crystal  case  theory  remark  result
amorphous Al2O3 with 7.2 OH per nm²  reaction Mo(CO)6 → Mo(CO)5* + CO at a full inhibitor layer of methanesulfonic acid (bound by MeSO3H + OH* → CH3SO3* + H2O; 3.6 per nm²), less one molecule per cell,, 1.11 nm² cell  HSE06-D3(BJ)//r²SCAN+rVV10  not checked against measurements; from a constrained structure, not a true saddle; one patch of a glass that a learned potential made; the slab has a lower form  transition-state energy (relative to the separated reactants) 1.06 eV; activation barrier (from the adsorbed state) 1.82 eV
bare W(110)  reaction [C2H3O2]* + Mo(NMe2)4 → NMe2* + [C2H3O2]Mo(NMe2)3* (Mo(NMe2)4 = tetrakis(dimethylamido)molybdenum) at a full inhibitor layer of acetic acid (bound by AcOH → C2H3O2* + ½ H2; 7.4 per nm²), 1.48 nm² cell  optB88-vdW//r²SCAN+rVV10  not checked against measurements; from a constrained structure, not a true saddle  transition-state energy (relative to the separated reactants) 7.52 eV; activation barrier (from the adsorbed state) 8.24 eV
amorphous SiO2 surface with an OH density of 4.1 nm⁻²  reaction O-H* + MoO2Br2 → O-MoO2Br* + HBr at a full inhibitor layer of acetic acid (bound by AcOH + OH* → C2H3O2* + H2O; 3.4 per nm²), 1.45 nm² cell  ωB97M-V//r²SCAN+rVV10  not checked against measurements; one patch of a glass that a learned potential made; the slab has a lower form  transition-state energy (relative to the separated reactants) 0.64 eV; activation barrier (from the adsorbed state) 1.60 eV; shift of the transition-state energy by the inhibitor (inhibited less uninhibited surface, each at its best site) 0.63 eV; reaction energy (from the separated reactants to the adsorbed products) -0.35 eV; reaction energy (from the separated reactants to the separated products) -0.06 eV
amorphous HfO2 surface with an OH density of 6.7 nm⁻²  reaction O-H* + HfCp(NMe2)3 → O-Hf(C5H5)(NMe2)2* + HNMe2 (HfCp(NMe2)3 = (cyclopentadienyl)tris(dimethylamido)hafnium) at a full inhibitor layer of butanethiol (bound by BuSH + OH* → C4H9S* + H2O; 3.3 per nm²), 1.19 nm² cell  r²SCAN+rVV10  not checked against measurements; one patch of a glass that a learned potential made  transition-state energy (relative to the separated reactants) 0.71 eV; activation barrier (from the adsorbed state) 1.55 eV; shift of the transition-state energy by the inhibitor (inhibited less uninhibited surface, each at its best site) 2.44 eV; reaction energy (from the separated reactants to the adsorbed products) 0.02 eV; reaction energy (from the separated reactants to the separated products) 0.04 eV
amorphous Ta2O5 surface with an OH density of 4.7 nm⁻²  reaction O-H* + MoO2Cl2 → O-MoO2Cl* + HCl at a full inhibitor layer of ethanol (bound by EtOH + OH* → C2H5O* + H2O; 4.7 per nm²), less one molecule per cell,, 1.27 nm² cell  HSE06-D3(BJ)//r²SCAN+rVV10  not checked against measurements; from a constrained structure, not a true saddle; one patch of a glass that a learned potential made; the products lie above the transition state; the slab has a lower form  transition-state energy (relative to the separated reactants) -0.47 eV; shift of the transition-state energy by the inhibitor (inhibited less uninhibited surface, each at its best site) 0.91 eV
a-Si3N4 slab terminated by NH2 (4.3 nm⁻²) and NH (4.3 nm⁻²)  reaction N-H* + Hf(NMe2)4 → N-Hf(NMe2)3* + HNMe2 (Hf(NMe2)4 = tetrakis(dimethylamido)hafnium) at a full inhibitor layer of HCOOH (bound by HCOOH + NH2* → CHO2* + NH3; 4.3 per nm²), less one molecule per cell,, 1.16 nm² cell  HSE06-D3(BJ)//r²SCAN+rVV10  not checked against measurements; an unconfirmed saddle; its edge-sharing tetrahedra may be unusually reactive; one patch of a glass that a learned potential made; the slab has a lower form  transition-state energy (relative to the separated reactants) -0.34 eV; activation barrier (from the adsorbed state) 0.78 eV; shift of the transition-state energy by the inhibitor (inhibited less uninhibited surface, each at its best site) 0.59 eV
bare Cu(111) surface  reaction Ru(EtCp)2 → C14H17Ru* + H* (by C-H scission; Ru(EtCp)2 = bis(ethylcyclopentadienyl)ruthenium) at a full inhibitor layer of pyrrole (bound by pyrrole → C4H4N* + ½ H2; 4.0 per nm²), less one molecule per cell,, 1.48 nm² cell  r²SCAN+rVV10  not checked against measurements  transition-state energy (relative to the separated reactants) 0.58 eV; activation barrier (from the adsorbed state) 1.69 eV; shift of the transition-state energy by the inhibitor (inhibited less uninhibited surface, each at its best site) 0.62 eV; reaction energy (from the separated reactants to the adsorbed products) 0.22 eV
bare Ru(0001)  reaction RuO4 → RuO4* (between the inhibitors) at a full inhibitor layer of CF3COOH (bound by CF3COOH → C2O2F3* + ½ H2; 6.3 per nm²), less one molecule per cell,, 1.57 nm² cell  rev-vdW-DF2//r²SCAN+rVV10  not checked against measurements; the inhibitors move aside, over an unknown barrier; the top may be a constrained point on the way into the layer  transition-state energy (relative to the separated reactants) 0.88 eV; activation barrier (from the adsorbed state) 1.06 eV
fluorinated silicate glass (SiOF) containing 7 at.% F (Si36F8O68 cell)  reaction Si-O + H2O → Si-OH + H-O of one molecule with one Si-O bond, at one 1.62 Å bond picked as typical, with the attacked Si bonded to 4 O, and the leaving O to 2 Si at an angle of 150° to the bond  r²SCAN on r²SCAN+rVV10 geometries  barely checked against measurements; the glass is a bond-switching model; probably about 0.2 eV too low, to judge by coupled cluster on molecules  transition-state energy (relative to the free gas and the empty glass) 1.48 eV; activation barrier (from the molecule's lowest state beside the bond) 1.78 eV
x = 1.5 composition of a-SiOₓ modeled by Si44O66  reaction Si-O + H2O → Si-OH + H-O of one molecule with one Si-O bond, lowest found in a search over such bonds  rev-vdW-DF2 on r²SCAN+rVV10 geometries  barely checked against measurements; the glass is a bond-switching model; probably about 0.2 eV too low, to judge by coupled cluster on molecules  transition-state energy (relative to the free gas and the empty glass) 0.39 eV
bare Mo(110)  reaction MoO2Cl2 → MoO2Cl* + Cl* at a full inhibitor layer of bis(dimethylamino)dimethylsilane (bound by SiMe2(NMe2)2 → SiC6H17N2* + ½ H2; 2.0 per nm²), 1.54 nm² cell  optB88-vdW//r²SCAN+rVV10  not checked against measurements; the inhibitors move aside, over an unknown barrier; the top may be a constrained point on the way into the layer  transition-state energy (relative to the separated reactants) -1.27 eV
hydroxylated monoclinic ZrO2(-111), with 4.5 bridging OH per nm²  reaction [C2H3O2]* + Ru(tmm)(CO)3 → [C2H3O2]Ru(tmm)(CO)2* + CO (Ru(tmm)(CO)3 = tricarbonyl(trimethylenemethane)ruthenium) at a full inhibitor layer of acetic acid (bound by AcOH + OH* → C2H3O2* + H2O; 4.5 per nm²), 1.33 nm² cell  r²SCAN+rVV10  not checked against measurements  transition-state energy (relative to the separated reactants) 1.36 eV; activation barrier (from the adsorbed state) 2.11 eV; reaction energy (from the separated reactants to the adsorbed products) 0.99 eV; reaction energy (from the separated reactants to the separated products) 1.41 eV